Computed values

With r²SCAN with HSE06 band edges, we obtain for S vacancy in InS (space group Pnnm) a zero phonon line (electron capture at charge +1) of 1.42 eV, a relaxation energy (electron capture at charge +1) of 0.82 eV, a mean phonon energy (electron capture at charge +1) of 12 meV, a lower bound on the Huang Rhys factor (electron capture at charge +1) of 69.0, a classical barrier to nonradiative capture (electron capture at charge +1) of 0.11 eV and an emission peak if radiative (electron capture at charge +1) of 0.60 eV.
Calculations on an Al monovacancy (V_Al) in orthorhombic Ca3AlP3 (space group Pnma) with HSE06 yield a transition level above valence band (-2/-3) of 0.78 eV and a transition level below conduction band (-2/-3) of 0.78 eV.